{"compound": "Ba3CaZn4Ge4", "space_group": "C2/m", "method": "r2SCAN", "mean distance from Ba to its 12 nearest neighbours [Å]": 3.491, "mean distance from Ca to its 12 nearest neighbours [Å]": 3.377}
{"compound": "KNa2CdH5", "space_group": "#71", "method": "r²SCAN+D4", "static dielectric constant": 14.2}
{"compound": "KRbTl2O2", "space_group": "#8", "system": "-1.6% biaxial strain in the (010) plane", "method": "r²SCAN+D3(BJ)", "remark": "without LO-TO splitting", "highest zone-center phonon frequency [cm⁻¹]": 382}
{"compound": "In7P2As3Sb2", "space_group": "#160", "method": "PET-OMAD-S+D3(BJ) (machine-learned potential)", "volume [Å³ per atom]": 28.2}